Simulation summary

With r²SCAN+rVV10//rev-vdW-DF2, we obtain for SiCl4 on the Si-terminated (112) surface of tetragonal MoSi2 bearing 1.8 C6H6 species per nm² (A = 1.65 nm²) (remark: the same calculation in rev-vdW-DF2 missed its lab check on clean surfaces) an adsorption energy, with more negative values meaning stronger binding of -0.55 eV.
Calculations on the reaction Al(CH3CH(CH2)CH3)F* → Al(CH3CH(CH2)CH3)* + F* on Al-terminated D023-ZrAl3(110) with RPBE//rev-vdW-DF2 (remark: this method puts whole depositions too far uphill) yield a ΔE_rxn (species adsorbed separately) of 0.17 eV.
Calculations on an O atom (neighbours In at 2.06 Å (which has 5 O), In at 2.11 Å (5 O), In at 2.14 Å (6 O)) in amorphous In-Ga oxide (In:Ga = 1:1) (defect-free, quenched sample 8, 1 eV broadening, energy scale calibrated to ZnO's measured peak) with r²SCAN with half a core hole (remark: such values missed their lab check; a learned potential made the glass) yield a rising-edge energy at 0.25 Mb in the O K-edge absorption spectrum of 531.20 eV, an O K-edge XAS intensity-weighted average energy (IWAE, 528–548 eV) of 538.32 eV, a 1st peak energy in O K-XANES (of 2 peaks) of 533.1 eV and an O K-edge photoabsorption peak location (no. 2 of 2) of 537.7 eV.
Calculations on a PbZr0.5Ti0.5O3(001) thin-film capacitor (polar tetragonal P4mm phase) with Ir-terminated IrAl(001) electrodes at zero bias (short circuit) (16 cation planes thick, ending in (Zr,Ti)O2 below and PbO above, ordered alloy, CsCl-type IrAl strained to fit the film, abrupt single-domain model) with r²SCAN+rVV10 (remark: not checked against measurements; the electrode is strained by up to 5.7%; sensitive to the k-mesh; carriers spilled into the film in r2SCAN+rVV10, so barriers and fields reflect a pinned band edge, not the interface) yield an interface-averaged electron Schottky barrier in the up-polarized state minus that in the down-polarized state of 0.73 eV.
Calculations on an O atom (bonded to 3 Ga; 3.91 Å from the defect) at an O vacancy holding one H (charge +1; as H on metal; the missing O was bonded to 3 Ga; nearest metals Ga at 1.7 Å, Ga at 1.9 Å, Ga at 2.3 Å, Ga at 3.0 Å and Ga at 3.7 Å) in a-Ga2O3 with HSE06 on r²SCAN geometries (remark: such values missed their lab check; a learned potential made the glass) yield a C_Q (e²qQ/h) of ¹⁷O of 4.90 MHz.
Calculations on In on As's site near the interface of HfO2 on In-terminated InAs(001) (8.2 Å into the InAs from interface 1, the upper cation-terminated (001) face of InAs against HfO2, at a site bonded to 4 In) with HSE06 (remark: one site in one model; one charge is only metastable; includes a wider rearrangement of the stack; not converged with the cell's size; its depth differs with its charge; this method missed its lab check) yield a thermodynamic charge transition level ε(+4/+2) referenced to the InAs valence band maximum of -0.13 eV, an EC − Et (+4/+2, InAs) of 0.37 eV, an Et − Ev (+4/+2), a-HfO2 of 2.43 eV and a CTL (+4/+2) depth below the a-HfO2 CBM of 3.12 eV.
Calculations on an In atom (bonded to 5 O; to 6 O without the defect; 2.57 Å from the defect) at an O vacancy (charge +2; the missing O was bonded to 1 In and 3 Zn; nearest metals Zn at 2.1 Å, Zn at 2.3 Å, In at 2.6 Å, Zn at 2.9 Å and Zn at 2.9 Å) in a-InZnO (In:Zn = 1:2) with r2SCAN (remark: such values missed their lab check, which had only other elements; a learned potential made the glass) yield a ¹¹⁵In C_Q of -169 MHz and an electric field gradient asymmetry parameter of 0.58.
With PBEsol on rescaled r²SCAN geometries, we obtain for an extra O atom in amorphous Cu50Zr50 (in one cell, at the highest saddle of the easiest endless path, with nearby atoms Zr 1.98, Zr 2.03, Zr 2.05 Å away, without zero-point energy) (remark: not checked against measurements; a site's energy may be too low, if the glass itself settled; a most stable site has a host atom moved to another place, and a lower one may have been missed; for H in metallic glasses such barriers are mostly above the measured ones; a learned potential made the glass) an activation energy for diffusion of 2.10 eV.
Calculations on the Al-N pair (AlLa–NO) in hexagonal La2O3 (lowest-energy configuration for each charge state) with r2SCAN (remark: its two charges lie on unlike sites or axes; not checked against measurements) yield an E(4+/2+) - E_VBM of 1.08 eV, a pressure coefficient of ε(+4/+2) − EV of -32 meV/GPa and a pressure coefficient of the energy separation from the (+4/+2) level up to the CBM of 34 meV/GPa.
With r²SCAN+rVV10, we obtain for 2-atom magnesium cluster on the (111) surface of platinum (most stable structure located, not reacted with the substrate) (remark: this method missed its lab check; the program warned about an electronic state) an energy per atom to break the cluster up completely into isolated adatoms on the surface of -0.14 eV, a detachment energy of one atom to an isolated adatom of -0.28 eV, a ΔE per atom relative to bulk metal of -1.55 eV and an Eb/n relative to isolated gas-phase atoms (positive = bound) of 3.37 eV.
Calculations on the first transition state in the aqueous cleavage of the Si-N bond of Si(NHSiH3)(NH2)2-NH2 (a cluster model of silicon nitride) by F⁻ with NH4⁺ (3 further explicit waters, etchant at 1 mol/L, its parts already together, associative path; at this point: Si-F forms) with B3LYP-D4/C-PCM yield a Si–N(leaving group) distance of 1.864 Å, a magnitude of the imaginary vibrational frequency of 116 1/cm, a Si···F distance for the bond being formed of 2.322 Å and an angle θ between the incipient bond and the bond to the leaving group (LG) of 75 deg.
With r²SCAN on r²SCAN+rVV10 geometries, we obtain for a free-standing (101) slab of tetragonal (P42/nmc) Hf0.5Zr0.5O2 with 6 cation layers (indexed on a 3.6 × 3.6 × 5.2 Å cell, Hf and Zr in alternate planes, with 2 H2O taken up on each face, doped with 1 Si for Hf per 45 Å² cell, dopants in the outermost cation layer at the face with the higher vacuum level before doping) (remark: not checked against measurements; sensitive to the arrangement of H) a doping-induced change in the vacuum-level step (face with the higher undoped vacuum level minus face with the lower) of -0.21 eV.
Calculations on an O atom (bonded to 2 Ga and 1 Zn; 2.69 Å from the defect) at an O vacancy with one H 4.1 Å away (charge -1; as H on metal; the missing O was bonded to 2 Ga and 1 Zn; the metals nearest to the vacant site are Zn at 1.3 Å, Ga at 1.4 Å, Ga at 2.5 Å, Ga at 3.3 Å and Ga at 3.7 Å) in a-GaZnO (Ga:Zn = 2:1) with LAK on r²SCAN geometries (remark: such values missed their lab check; a learned potential made the glass; metals trap two of the electrons; includes a lasting rearrangement of the glass) yield a C_Q (e²qQ/h) of ¹⁷O of 3.55 MHz.
With ωB97M-V//r²SCAN+rVV10, we obtain for the reaction Si* + 2 BBr3(g) → [2 B in Si's place, with 2 Br adsorbed]* + SiBr4(g) at a top Si atom (originally bonded to 4 O) on amorphous SiO2 with a free OH coverage of 1.4 per nm² (cell area 1.45 nm²) (remark: not checked against measurements; a state may be metastable; another Si also takes a fifth neighbour, which the equation doesn't show; one patch of a glass that a learned potential made; the site is in a strained three-membered ring; the surface is metastable, as it has a lower form) a ΔE_rxn of the conversion of -3.51 eV.
Calculations on near-interfacial H_i defect in an a-ZrO2/a-Al2O3 stack (host a-ZrO2, depth from interface 2: 4.2 Å, bonded neighbors: 1 O at q = +1, 2 Zr at q = -2) with HSE06 (remark: one site in one model; this method missed its lab check) yield an Et − Ev (+1/-1), a-ZrO2 of 3.58 eV, a CTL (+1/-1) depth below the a-ZrO2 CBM of 1.48 eV, an Et − Ev (+1/-1), a-Al2O3 of 3.20 eV and a CTL (+1/-1) depth below the a-Al2O3 CBM of 2.24 eV.
Calculations on the La-Li pair (La_Hf–Li_i) in monoclinic HfO2 (charge +2, spin 1, about C1 symmetry, nucleus: Hf with 7 O at 2.01 to 2.38 Å and 1 Li at 2.78 Å, 3.96 Å from the atom with the most spin) with HSE06 (remark: the isotropic part lacks core polarization) yield a ¹⁷⁷Hf Fermi contact hyperfine interaction of -13.1 MHz and an axial part (A∥ − A_iso)/2 of the ¹⁷⁷Hf hyperfine tensor of 0.52 MHz.